DFT results

According to r2SCAN+rVV10, Na3Dy2YTe6 in C2/m, no. 12 (remark: 4f levels left out) has an energy above the ground-state hull of 0.0 meV atom⁻¹, a theoretical density of 5.58 g/cm3 and an E_form (SOC) of -1.558 eV atom⁻¹. At the DFT-r2SCAN level, LuRu3B2 in P6/mmm shows an incompressibility of 244 GPa.